Calculated properties

We ran r2SCAN on Sr2Pt5B4 in C2/m, No. 12 and found that its distance between nearest boron atoms is 1.67 Å, its nearest-neighbour bond length d(Pt–B) is 2.16 Å and its nearest-neighbour bond length d(Sr–B) is 3.10 Å.
When CrTe2 in P6_3/mmc, No. 194 is calculated with r2SCAN+rVV10, the nearest-neighbour bond length d(Cr–Te) is 2.71 Å.
When Rb2UCl5F in Cm, No. 8 is calculated with r2SCAN+U, the nearest-neighbour bond length d(U–F) is 2.09 Å, the nearest-neighbour bond length d(U–Cl) is 2.61 Å, the nearest-neighbour bond length d(Rb–F) is 2.92 Å and the nearest-neighbour bond length d(Rb–Cl) is 3.29 Å.
When Cs3Ce2AcTe6 in C2/m is calculated with r2SCAN+rVV10, the nearest-neighbour bond length d(Ce–Te) is 3.23 Å, the nearest-neighbour bond length d(Ac–Te) is 3.33 Å and the nearest-neighbour bond length d(Cs–Te) is 3.77 Å.